Simulation summary

harmonic transition-state theory on optB88-vdW//rev-vdW-DF2 predicts that the reaction Ru(CH2CHCHCH2)(PhEt)* → Ru(PhEt)* + CH2CHCHCH2* on Ru(0001) precovered with 7.5 H per nm² (1.59 nm² cell, PhEt: ethylbenzene) (remark: the same calculation in rev-vdW-DF2 missed its lab check on clean surfaces' barriers; the barrier may be far too high, as the path may not begin at the reactant's lowest pose; DFT didn't follow the whole path; may be too fast, as any rise to the separated fragments isn't counted) has a log10 k_fwd (s⁻¹) at 200 °C of 2.0, a log10 k_fwd (s⁻¹) at 300 °C of 3.9, a log10 k_fwd (s⁻¹) at 400 °C of 5.2 and a log10 of the unblocked reaction probability per gas-surface encounter at 300 °C (no blocking by the layer) of 0.0.